When Ti substituting for Al at the (101)[010] symmetric tilt grain boundary in θ-CuAl2 (1.08 solute atoms per nm²) is calculated with RPBE (remark: not checked against measurements; a lower structure of the clean boundary exists), the segregation energy at the most favourable site relative to the corresponding bulk CuAl2 site, negative if bound is -0.14 eV.